Computed values

We ran r2SCAN meta-GGA on Ca4O3F2 (C2/m) and found that its volume is 15 Å³/atom.
When the (11-20) surface of Au2GeSb (R-3m) (7.9 Å thick film) is calculated with HISS, the work function is 4.8 eV.
We ran HSE12s on the (110) surface of pyrite-type lead(IV) oxide (Pa-3) (7.6 Å thick film) (remark: doubtful: it includes the strain energy of another functional's geometry) and found that its surface energy is 1.1 J/m2.
We ran DFT (PBEsol) on Ge5S6 (C2/m) and found that its volume is 19 Å³/atom.
When a neutral fluorine interstitial in Ag2TeS (Pc) (vs. pure elements, 32 atoms/cell) is calculated with HSE06 hybrid DFT (remark: doubtful: it includes the strain energy of another functional's geometry), the defect formation energy is -0.5 eV.
When a two-dimensional crystal of Zr2S3Se (Pmn21) (1 ML) is calculated with r2SCAN meta-GGA (remark: doubtful: it includes the strain energy of another functional's geometry), the energy of formation is -1.7 eV/atom.
When zirconium at the yttrium position in lanthanum yttrium oxide (R-3) (sublattice concentration 1/6) is calculated with SOGGA, the net spin moment of the cell is 0.956 μB and the largest spin moment on one atom is 0.129 μB.
When a neutral hydrogen interstitial in La2O (P4/mmm) (calculated in a cell of 24 atoms) is calculated with HSE06 hybrid DFT, the density of states within about 0.4 eV of the Fermi level is 0.703 states/eV per atom.
We ran HSEsol on AgSrSi (I-4m2) and found that its density of states within about 0.4 eV of the Fermi level is 0.481 states/eV per atom.
We ran r²SCAN+D3(BJ) on Zr2SiAsTe2 (P-4m2) and found that its density of states within about 0.4 eV of the Fermi level is 0.247 states/eV per atom.
We ran HSE06 hybrid DFT on BiSr2I (R-3m) and found that its energy of formation is -1.4 eV/atom.
When barium at the sodium position in sodium carbide (Immm) (sublattice concentration 1/16) is calculated with r2SCAN meta-GGA, the lattice constant a is 4.187 Å, the lattice constant b is 5.402 Å, the lattice constant c is 6.467 Å, the mean distance from the doped site to its 6 nearest neighbours is 2.859 Å and the change in volume per atom is 3.963 %.